Simulation summary

Formula  System  Theory  Remark  Formation energy of the added O (relative to O2 at 0 K, uncorrected) [eV]
orthorhombic (Pca2_1) Hf₀.₅Zr₀.₅O₂(111) ferroelectric capacitor with Ru(0001) electrodes at zero bias  6 cation planes thick, ordered alloy, hcp Ru strained to fit the film, abrupt single-domain model, polarization counted from cubic fluorite, polarized from bottom to top, with one added O atom in the bottom electrode, one per 45 Å², neutral cell  RPBE on r²SCAN+rVV10 geometries  not checked against measurements  0.77